First-principles data

Crystal, System, Theory, Remark, Initial-state Zn 1s core-level shift (CLS) from the mean Zn binding energy in the defect-free film [eV], Defect-induced initial-state shift in the Zn 1s binding energy of the same atom [eV]
"a-InGaZnO4 (low density, 5.53 g/cc)", "Zn atom (bonded to 4 O; 3.32 Å from the defect) at an O vacancy holding one H (charge +1; as H on metal; the missing O was bonded to 1 Ga and 2 Zn; nearest metals Zn at 2.1 Å, Ga at 2.2 Å, Zn at 2.5 Å, Zn at 3.3 Å and Ga at 3.8 Å)", DFT-r2SCAN, "not checked against measurements; a learned potential made the glass; includes a lasting rearrangement of the glass; without the cell's charged background, about 0.2 eV higher per unit of positive charge; with the core hole its sign may differ", -0.36, 0.04